Computed values

SnS (Pnma), neutral S vacancy, S-rich by HSE06+D3 → defect formation enthalpy ΔH_f 2.58 eV